Compound & Space group & Functional & Width of hyperbolic range [eV] & Mean interband ε2 from 800 to 2500 nm \\
\hline
LaSn2Ge & P4/mmm & DFT-r2SCAN & 0.00 & 48 \\
Y$_{2}$TiPt$_{3}$Al$_{4}$ intermetallic & P-4m2, no. 115 & DFT-r2SCAN & 0.00 & 37 \\
Mg4In3Bi & Pmma & DFT-r2SCAN & 0.00 & 63 \\
ZnGa$_{4}$Al$_{2}$ intermetallic & P2$_{1}$/m, no. 11 & DFT-r2SCAN & 0.00 & 122 \\
scandium nickel palladium boride Sc$_{2}$Ni$_{4}$Pd$_{2}$B & P4/mmm, no. 123 & DFT-r2SCAN & 0.00 & 33 \\
MgZr2Cu & P4mm & DFT-r2SCAN & 0.00 & 41 \\
Mg$_{8}$Pd$_{2}$Ga intermetallic & Cm, no. 8 & DFT-r2SCAN & 0.00 & 52 \\
zirconium indium silicide Zr$_{4}$InSi & P4/mcc, no. 124 & DFT-r2SCAN & 0.00 & 34 \\
La$_{4}$CuGa$_{3}$ intermetallic & P4/mmm, no. 123 & DFT-r2SCAN & 0.00 & 37 \\
Nb$_{12}$PtZn$_{3}$ intermetallic & Pmmm, no. 47 & DFT-r2SCAN & 0.00 & 65 \\
SmPdZn & P-62m & DFT-r2SCAN & 0.00 & 43 \\
SrLa$_{4}$Ag$_{5}$ intermetallic & P4/mmm, no. 123 & DFT-r2SCAN & 0.00 & 27 \\
AcPd$_{3}$Au$_{2}$ intermetallic & P6/mmm, no. 191 & DFT-r2SCAN & 0.00 & 26 \\
Y2MgRh5Ge2 & P4/mbm & DFT-r2SCAN & 0.00 & 37 \\
Ba$_{6}$ON$_{2}$F$_{3}$ & C2/m, no. 12 & DFT-r2SCAN & 0.00 & 0.09 \\
Cr4AuGaC2 & P-6m2 & DFT-r2SCAN & 0.00 & 42 \\
Sr2AuIn8 & P4/mmm & DFT-r2SCAN & 0.00 & 62 \\
CaLa$_{2}$Ni$_{4}$In$_{2}$ intermetallic & C2/m, no. 12 & DFT-r2SCAN & 0.00 & 37 \\
LaMg$_{2}$Zn$_{3}$ intermetallic & P6/mmm, no. 191 & DFT-r2SCAN & 0.00 & 36 \\
YAu$_{6}$Zn$_{6}$ intermetallic & Immm, no. 71 & DFT-r2SCAN & 0.00 & 66 \\
Y$_{2}$CuAl$_{2}$ intermetallic & C2/m, no. 12 & DFT-r2SCAN & 0.00 & 38 \\
Hf2NbPd & P4/mmm & DFT-r2SCAN & 0.00 & 44 \\
strontium gallium tin silicide Sr$_{3}$Ga$_{2}$SnSi & Imm2, no. 44 & DFT-r2SCAN & 0.43 & 8.4 \\
Ag$_{4}$Au$_{2}$Bi$_{3}$ intermetallic & C2/m, no. 12 & DFT-r2SCAN & 0.00 & 48 \\
Ca$_{2}$Cu$_{2}$In intermetallic & Cmmm, no. 65 & DFT-r2SCAN & 0.00 & 22 \\
strontium gold germanide SrAu$_{6}$Ge$_{3}$ & R3, no. 146 & DFT-r2SCAN & 0.00 & 41 \\
La2Pd4ZnSi3 & P-4m2 & DFT-r2SCAN & 0.00 & 34 \\
Mg2AgZn16 & R3m & DFT-r2SCAN & 0.00 & 70 \\
silver gold antimonide AgAuSb$_{4}$ & P2/m, no. 10 & r2SCAN+rVV10 & 0.00 & 59 \\
InGa$_{6}$Sn$_{2}$ intermetallic & C2/m, no. 12 & DFT-r2SCAN & 0.00 & 87 \\
lanthanum yttrium sulfide La$_{4}$YS$_{4}$ & I4/m, no. 87 & r2SCAN+rVV10 & 0.00 & 26 \\
Sr2InSn2 & P4/mnc & DFT-r2SCAN & 0.00 & 33 \\